DFT results

Mo1 Ni4 Si6 W1 [Pm, #6]
functional: GGA-PBEsol
volume: 12.7 Å³ per atom

Sn3O4 [P21/c]
functional: r²SCAN+D3(BJ)
volume: 16.2 Å³ per atom